Simulation summary

Formula  Symmetry  Theory  Result
La3YSb4  Cmmm  r²SCAN  DOS within ~0.4 eV of EF 0.122 states/eV per atom
NiMo₄W  P-1  GGA-PBEsol  DOS within ~0.4 eV of EF 1.062 states/eV per atom; polycrystalline shear modulus in the Voigt-Reuss-Hill approximation 91.28 GPa; VRH Young's modulus 245.9 GPa; Poisson's ratio (Voigt–Reuss–Hill average) 0.347; longitudinal sound velocity vl (polycrystalline) 5.756 km/s; transverse acoustic velocity vT in polycrystalline form 2.785 km/s